Computed values

Crystal; Space group; System; Theory; DOS near E_F (about ±0.2 eV) [states/eV per atom]
LaRuZn; P-62m; -; MS2; 0.575
Na4Si3Ge; Pmm2; lattice parameters set to Na4Ga3Ge values; AM05; 0.413